formula	space group	system	theory	remark	result
amorphous SiO2 with 4.1 F per nm²	-	C atom (in C2H4O; bonded to H, O and C, and to O of the surface) of reacted MeCHO (inserted into a surface Si-O bond), coverage 0.69 per nm²	HSE06 ΔSCF on r2SCAN+rVV10 geometries	not checked against measurements; one small patch, and a learned potential made the glass; the surface is metastable, as it has a lower form; other products may be lower	core-level C 1s binding-energy shift (relative to C bonded to H, O and C in gaseous MeCHO) 0.40 eV
2×1-reconstructed Si(100) slab with both atoms of every dimer singly H-terminated	-	C atom (in C5H13O2Si; bonded to 3 H and C) of the adsorbed product of the step Si-H* + Si(nPr)(OMe)3 → Si-Si(nPr)(OMe)2* + MeOH, at a coverage of 0.85/nm²	PBEsol ΔSCF on r2SCAN+rVV10 geometries	not checked against measurements; the product may have lower forms	core-level C 1s binding-energy shift (relative to C bonded to 3 H and C in gaseous Si(nPr)(OMe)3) -0.85 eV
clean Cu(111)	-	C atom (in C4H13AlN; bonded to 3 H and N; one of 2 alike) of reacted AlH3(NEtMe2) (split into C4H13AlN (on Cu) and H (on Cu)), at a coverage of 1.14/nm²	r2SCAN ΔSCF on r2SCAN+rVV10 geometries	not checked against measurements; other products may be lower; the hole is probably overscreened in this small cell	core-level C 1s binding-energy shift (relative to C bonded to 3 H and N in gaseous AlH3(NEtMe2), after adding the adsorbate-free surface's work function) -0.45 eV; final-state (screening) part of the C 1s shift (relative to C bonded to 3 H and N in gaseous AlH3(NEtMe2), after adding the adsorbate-free surface's work function) -1.74 eV
pristine NiAl(110)	-	C atom (bonded to O and Co; one of 2 alike) of intact adsorbed Co(CO)3(NO), at a coverage of 1.08/nm²	PBEsol ΔSCF on r2SCAN+rVV10 geometries	not checked against measurements	ΔBE(C 1s) vs. C bonded to O and Co in Co(CO)3(NO)(g), bare-surface work function added -2.64 eV
amorphous Al2O3 with 7.2 F per nm²	-	C atom (bonded to H, N and C; one of 2 alike) of intact adsorbed pyridine, coverage 0.90 per nm²	PBEsol ΔSCF on r2SCAN+rVV10 geometries	not checked against measurements; one small patch, and a learned potential made the glass; the surface is metastable, as it has a lower form	core-level C 1s binding-energy shift (relative to C bonded to H, N and C in gaseous pyridine) 1.28 eV
bare, unpassivated NiSi(010) (space group No. 62, Pnma setting, b shortest)	-	C atom (bonded to 2 H and 2 C) of intact adsorbed EtCOOH, at a coverage of 0.89/nm²	PBEsol ΔSCF on r2SCAN+rVV10 geometries	not checked against measurements; the thin slab distorts; the surface is metastable, as it has a lower form; at best metastable, as a reacted form is lower; a bond of the surface opens	core-level C 1s binding-energy shift (relative to C bonded to 2 H and 2 C in gaseous EtCOOH, after adding the adsorbate-free surface's work function) -1.95 eV
clean Mo(110)	-	C atom (bonded to 2 C and N, and to Mo of the surface) of intact adsorbed aniline, at a coverage of 0.89/nm²	PBEsol ΔSCF on r2SCAN+rVV10 geometries	not checked against measurements	core-level C 1s binding-energy shift (relative to C bonded to N and 2 C in gaseous aniline, after adding the adsorbate-free surface's work function) -0.73 eV
SiO2 on the polar planes of SiC (4H polytype)	-	C atom (bonded to 1 C at 1.38 Å and 2 Si at 1.84 to 1.87 Å; bonded to the added C; 3.3 Å into the 4H-SiC from the interface at the C face (000-1) of 4H-SiC) at interstitial C (charge 0; 2.4 Å into the 4H-SiC from the interface at the C face (000-1) of 4H-SiC) in a stack	HSE06 ΔSCF	atoms' shifts narrowly missed their lab check; one small model of the interface	EB(C 1s, with defect) − EB(C 1s, same atom without defect) 0.35 eV
diamond-cubic Ge	Fd-3m	phosphorus-carbon pair (P_Ge–C_Ge), at the measured lattice, charge -1, atom: C with 3 Ge at 1.94 to 1.95 Å, part of the defect	PBEsol ΔSCF on r2SCAN geometries	such values missed their lab check; one k-point can split like atoms by about 0.3 eV; less sure, as charge may have moved towards the hole	C 1s BE shift referenced to the carbon-on-germanium defect with charge 0 -1.66 eV
uncovered, distorted (100) face of TaN in its cubic phase	-	C atom (in C2H6N; bonded to 3 H and N; one of 2 alike) of reacted SiMe3(NMe2) (split into C3H9Si (on N) and C2H6N (on Ta)), at a coverage of 0.65/nm²	r2SCAN ΔSCF on r2SCAN+rVV10 geometries	not checked against measurements; the thin slab distorts; the surface is metastable, as it has a lower form; the slab is probably too thin, so it may be 0.4 eV off; other products may be lower	C 1s BE shift from C attached to 3 H and one N in TMSDMA vapor, after addition of the adsorbate-free substrate's work function -1.89 eV; initial-state C 1s binding-energy shift vs. C bound to 3 H and N in gas-phase (dimethylamino)trimethylsilane, after adding the adsorbate-free substrate's work function 0.36 eV; final-state contribution to the C 1s core-level shift relative to C bonded to 3 H and N in gas-phase SiMe3(NMe2) (work function of the adsorbate-free surface added) -2.25 eV
amorphous HfO2 with 6.7 OH per nm²	-	C atom (bonded to 3 H and O; one of 4 alike) of intact adsorbed Hf(OMe)4, coverage 0.84 per nm²	HSE06 ΔSCF on r2SCAN+rVV10 geometries	not checked against measurements; one small patch, and a learned potential made the glass	Eb(C 1s) − Eb(1s of C bonded to 3 H and O in gaseous Hf(OMe)4) -1.32 eV
bare Rh(111)	-	C atom (bonded to 3 F and C; C-F 1.34 to 1.35 Å, C-C 1.51 Å) of intact adsorbed hexafluoroacetylacetone (enol), coverage 1.01 per nm²	PBEsol ΔSCF on r2SCAN+rVV10 geometries	not checked against measurements	core-level C 1s binding-energy shift (relative to C bonded to 3 F and C in gaseous Hhfac, 1.34, 1.34, 1.34 and 1.52 Å from its heavy neighbours, after adding the adsorbate-free surface's work function) -2.28 eV
C	Fd-3m	Zn on C's site, charge -2, atom: C with 3 C at 1.49 Å and 1 Zn at 1.79 Å, 1.8 Å from the defect	r2SCAN ΔSCF	such values missed their lab check	change in carbon 1s binding energy from its perfect-crystal value -4.21 eV; C 1s BE shift due to initial-state effects, relative to the perfect lattice -4.24 eV; final-state contribution to the C 1s core-level shift relative to the perfect crystal 0.03 eV
beta-Si3N4	-	carbon-carbon pair (C_Si–C_N), charge -3, on the N site with 3 Si at 1.73 to 1.74 Å, atom: C with 1 C at 1.37 Å and 2 Si at 1.81 to 1.82 Å, part of the defect	PBEsol ΔSCF on r2SCAN geometries	such values missed their lab check	C 1s BE shift referenced to the carbon-on-silicon defect with charge 0 -7.87 eV
bare AlN(10-10)	-	C atom (in CH3; bonded to 3 H, and to Al of the surface) of reacted AlMe3 (split into C2H6Al (on Al and N) and CH3 (on Al)), coverage 1.08 per nm²	HSE06 ΔSCF on r2SCAN+rVV10 geometries	not checked against measurements; other products may be lower	C 1s XPS chemical shift vs. gas-phase Al(CH3)3 (its C bonded to 3 H and Al) -1.72 eV
pristine TiN(100)	-	C atom (bonded to 3 H and Si; one of 3 alike) of intact adsorbed SiMe3(OEt), at a coverage of 0.86/nm²	PBEsol ΔSCF on r2SCAN+rVV10 geometries	not checked against measurements; the hole is probably overscreened in this small cell	core-level C 1s binding-energy shift (relative to C bonded to 3 H and Si in gaseous SiMe3(OEt), after adding the adsorbate-free surface's work function) -1.35 eV
pristine GaN(10-10)	-	C atom (bonded to 3 H and C) of intact adsorbed EtOH, at a coverage of 1.01/nm²	HSE06 ΔSCF on r2SCAN+rVV10 geometries	not checked against measurements; at best metastable, as a reacted form is lower	core-level C 1s binding-energy shift (relative to C bonded to 3 H and C in gaseous EtOH) -0.69 eV
clean Ir(111)	-	C atom (in C14H17Ru; bonded to 3 H and C; 4.9 Å above the adsorbate-free surface's top heavy atom) of reacted Ru(EtCp)2 (split into C14H17Ru (on Ir) and H (on Ir)), at a coverage of 0.98/nm²	r2SCAN ΔSCF on r2SCAN+rVV10 geometries	not checked against measurements; other products may be lower; the hole is probably overscreened in this small cell; a charge-transfer final state, so the main line may lie higher	core-level C 1s binding-energy shift (relative to C bonded to 3 H and C in gaseous Ru(EtCp)2, after adding the adsorbate-free surface's work function) 0.65 eV; final-state (screening) part of the C 1s shift (relative to C bonded to 3 H and C in gaseous Ru(EtCp)2, after adding the adsorbate-free surface's work function) -1.31 eV
monoclinic ZrO2	P21/c	silicon-carbon pair (Si_Zr–C_O), charge +2, on the O site with 3 Zr at 2.05 to 2.16 Å, atom: C with 2 O at 1.43 to 1.47 Å, 1 Si at 1.85 Å and 1 Zr at 2.44 Å, part of the defect	HSE06 ΔSCF on r2SCAN geometries	such values missed their lab check	C 1s core-level binding energy shift relative to interstitial C in charge state +4 -6.82 eV
hydroxylated wurtzite ZnO(0001) (5.6 bridging OH/nm²)	-	C atom (in C3H9Si; bonded to 3 H and Si; one of 3 alike) of reacted SiMe3Cl (split into C3H9Si (on O) and Cl (on Zn)), at a coverage of 0.92/nm²	r2SCAN ΔSCF on r2SCAN+rVV10 geometries	not checked against measurements; the slab has an unscreened polarization field; other products may be lower	C 1s binding energy shift relative to C bonded to 3 H and one Si in gas-phase SiMe3Cl -2.81 eV; initial-state part of the C 1s shift (relative to C bonded to 3 H and Si in gaseous SiMe3Cl) -1.64 eV; final-state (screening) part of the C 1s shift (relative to C bonded to 3 H and Si in gaseous SiMe3Cl) -1.17 eV
Ru(0001), with a quarter layer of O in hcp hollows (2×2)	-	C atom (bonded to 3 H and N; C-N 1.41 Å; one of 2 alike) of intact adsorbed SiMe2(NMe2)2, coverage 0.99 per nm²	RPBE ΔSCF on r2SCAN+rVV10 geometries	not checked against measurements	binding-energy shift ΔEB of the C 1s level from that of C bound to 3 H and N in gaseous (CH3)2Si[N(CH3)2]2 after addition of the adsorbate-free surface's work function φ -0.82 eV
bare RuAl(110)	-	C atom (in C10H8Co; bonded to H, 2 C and Co; one of 8 alike) of reacted CoCp2 (split into C10H8Co (on Ru) and 2 × H (on Ru)), coverage 1.00 per nm²	r2SCAN ΔSCF on r2SCAN+rVV10 geometries	not checked against measurements; other products may be lower	XPS chemical shift of C 1s vs. C bonded to 4 H in CH4(g) (adsorbate-free surface work function added) -1.55 eV; initial-state C 1s binding energy shift (vs. C bound to 4 H in gaseous CH4, work function of the adsorbate-free surface added) 2.48 eV; core-hole screening part of ΔEB(C 1s) relative to C coordinated by 4 H in CH4(g), with the adsorbate-free work function Φ added -4.03 eV
clean Co(0001)	-	C atom (bonded to 3 H and Si; one of 3 alike) of intact adsorbed SiMe3Cl, at a coverage of 1.19/nm²	PBEsol ΔSCF on r2SCAN+rVV10 geometries	not checked against measurements; at best metastable, as a reacted form is lower; the hole is probably overscreened in this small cell	chemical shift of the carbon 1s binding energy relative to C with 3 H and one Si as neighbours in chlorotrimethylsilane vapour, with the surface's pre-adsorption work function added -0.79 eV
bare a-InGaZnO4 surface	-	C atom (in C5H5Mg; bonded to H, 2 C and Mg; one of 3 alike) of reacted MgCp2 (split into C5H5Mg (on O and Zn) and C5H5 (on In)), at a coverage of 0.86/nm²	PBEsol ΔSCF on r2SCAN+rVV10 geometries	not checked against measurements; one small patch, and a learned potential made the glass; other products may be lower	C 1s binding energy shift relative to C bonded to H, 2 C and Mg in gas-phase MgCp2 0.06 eV